First-principles data

According to r²SCAN, PrB2C2 (P4/mbm) has a Fermi-level DOS projected onto Pr 5d orbitals (per eV per Pr atom) of 0.55, a Fermi-level DOS projected onto B 2p orbitals (per eV per B atom) of 0.11 and a Fermi-level DOS projected onto C 2p orbitals (per eV per C atom) of 0.064.
According to r²SCAN, Dy₁₂Re₅C₁₅ (P6̄2m) has an incompressibility of 139 GPa.
According to HSE, CuPu₃S₆ (Cmc2₁) has a computed smallest valence-to-conduction band separation at the same k-point of 0.63 eV.
At the r²SCAN level, FeCoSb₆ (C2/m) shows a Fermi-level DOS projected onto Fe 3d orbitals (per eV per Fe atom) of 0.19, a Fermi-level DOS projected onto Co 3d orbitals (per eV per Co atom) of 0.035, a Fermi-level DOS projected onto Sb 5s orbitals (per eV per Sb atom) of 0.002 and a Fermi-level DOS projected onto Sb 5p orbitals (per eV per Sb atom) of 0.026.
At the r²SCAN level, Zr₃GaP (Cmcm) shows a plasma energy of 2.89 eV, a √⟨v_F²⟩ of 3.57 ×10⁵ m/s, a ρλ of 22.0 ×10⁻¹⁶ Ω m², an ωp,min of 1.97 eV, a maximum Drude plasma frequency of 3.27 eV and a ρλ along the most favorable axis of 16.2 ×10⁻¹⁶ Ω m².
According to r2SCAN+rVV10, Tl₂AgInBr₆ (P2₁/c) has an E_f of -0.88 eV per atom.
At the r²SCAN level, Sc₄CoZn₃ (P4/mmm) (remark: metallic, and in good metals electrons carry most of the heat) shows a B/G of 1.61, a longitudinal elastic wave velocity (vl) of 5.55 km s⁻¹, a vt of 3.23 km s⁻¹, a mean sound velocity vm of 3.59 km s⁻¹, a θD of 409 K and a minimum lattice contribution to the thermal conductivity of 0.98 W m⁻¹ K⁻¹.
According to r2SCAN+rVV10, K₂CaNpTe₄ (P2/m) has an electron effective mass m* of 9.00 mₑ.
At the r²SCAN level, Ba₂SrNpO₆ (P2₁/c) shows a computed bandgap energy of 2.28 eV.
According to r2SCAN+U+rVV10, MgMn₃Cl₈ (R3̄m) has a band-gap shift per unit pressure of -65.4 meV/GPa, a computed band gap volume deformation potential of 1.36 eV, a computed direct-gap volume deformation potential aV of 1.36 eV, a normalized volume derivative of the magnetic moment, (V/M)(dM/dV) of 0.01 and a K of 20.8 GPa.
At the r2SCAN+rVV10 shifted to the HSE06 gap level, CsLaHgS3 (Cmcm) shows a refractive index in the long-wavelength limit of 2.26, a high-frequency relative permittivity of 5.09, a refractive index at a wavelength of 589 nm of 2.38, a birefringence in the long-wavelength limit of 0.159, a birefringence at 589 nm of 0.187 and an Abbe's number of 12.
According to r²SCAN, Zr₂NiRh (P2₁/m) has a DOS(EF) of 0.76 per eV per atom.
According to r2SCAN+rVV10, Cs₂TiTe₂Se (P1̄) has an electron effective mass mn* (density of states) of 15 mₑ, a 300 K effective density of conduction-band states NC of 1.4e+21 cm⁻³, an energy offset of the second conduction band from the first of 0.58 eV, a mh* of 2.9 mₑ, a hole density-of-states effective mass of 4.0 mₑ and an effective DOS Nv (T = 300 K) of 2e+20 cm⁻³.
According to r2SCAN+rVV10, ordered Cs₀.₅Rb₀.₅BeBr₃ (C2/c) has an E_f of -1.49 eV per atom.
At the r²SCAN level, Mg₈Ir₂Pd (Immm) shows a Re εr at 633 nm wavelength of -8.5 and an Im(ε) at 633 nm of 15.
According to r²SCAN, Sr₂ZnGa₇ (P4̄m2) has a plasma energy of 4.68 eV, a √⟨v_F²⟩ of 8.45 ×10⁵ m/s, a ρλ of 20.4 ×10⁻¹⁶ Ω m², an ωp,min of 2.54 eV, a maximum Drude plasma frequency of 5.44 eV and a ρλ along the most favorable axis of 15.7 ×10⁻¹⁶ Ω m².
At the r²SCAN level, ordered Hf₀.₅Zr₀.₅Pd (Amm2) shows a ρλ figure of merit along the worst transport axis of 20.5 ×10⁻¹⁶ Ω m².
According to r²SCAN, Ti₄AsN₂ (Cmcm) has a DOS(EF) of 0.46 per eV per atom.
According to HSE, C₁₄H₁₂N₄ (P1̄) has a computed smallest valence-to-conduction band separation at the same k-point of 3.51 eV and a computed Eg^SOC of 3.50 eV.
At the r²SCAN level, La₄RuSn₂ (C2/m) shows a DOS(EF) of 0.66 per eV per atom.
At the r²SCAN level, La₂Rh₅Si₂ (P4/mmm) shows an elastic constant C11 of 213 GPa, an elastic constant C12 of 88.1 GPa, an elastic constant C13 of 97.6 GPa, an elastic constant C33 of 182 GPa, an elastic constant C44 of 70.5 GPa and an elastic constant C66 of 73.9 GPa.
According to r²SCAN, Ta₂Nb₄C₃As₃ (C2/c) has a mean atomic volume of 14.3 Å³/atom.
At the r²SCAN level, Ca₃PtGa₃Sn₂ (P6̄2m) shows an elastic constant C11 of 95.5 GPa, an elastic constant C12 of 39.0 GPa, an elastic constant C13 of 39.3 GPa, an elastic constant C33 of 119 GPa and an elastic constant C44 of 53.0 GPa.
At the r2SCAN+rVV10 level, C₂₁H₁₅NO₈ (P1) shows a mh* (∥ a) of 0.89 mₑ and a hole effective mass at 2° from the normal to the ac plane of 14 mₑ.